Nd<sub>2</sub>PbSe<sub>8</sub>Si<sub>2</sub> (Cc) / r²SCAN+rVV10 / rigidity modulus 16 GPa / Young's modulus E 43 GPa
Ge<sub>2</sub>O<sub>6</sub>Sn (P4<sub>2</sub>/mnm) / HSE06 / net magnetic moment μ 0.0 Bohr magnetons per atom
pyrochlore yttrium hafnate (Fd-3m) / r²SCAN0 (remark: without LO-TO splitting) / top zone-centre optical mode 824 cm-1
BaMnF<sub>4</sub> (barium manganese tetrafluoride) (Cmc2<sub>1</sub>) / r²SCAN+U / bulk modulus 58 GPa
AsNThZn (R-3m) / r2SCAN / net magnetic moment μ 0.0 Bohr magnetons per atom
NTi<sub>3</sub> (R-3c) / r2SCAN / rigidity modulus 88 GPa / Young's modulus E 224 GPa
Al<sub>2</sub>S<sub>5</sub>Zn<sub>2</sub> (P2<sub>1</sub>) / r²SCAN+rVV10 / net magnetic moment μ 0.0 Bohr magnetons per atom
Al<sub>6</sub>O<sub>11</sub>Sr<sub>2</sub> (Pnnm) / r²SCAN+rVV10 / computed VBM–CBM gap 4.9 eV
gamma-Ca2SiO4 (Pnma) / HSE06 / computed min. direct gap 6.07 eV
BInTi<sub>3</sub>(310) (Pm-3m) / r2SCAN / specific surface energy 2.3 J/m2
CuZnGaTe3 (Cm), (010) surface / r2SCAN / specific surface energy 0.3 J/m2
AlCuSeTe (Cc) / strained cells' stresses (r²SCAN) / longitudinal elastic modulus (AMSET input) 102 GPa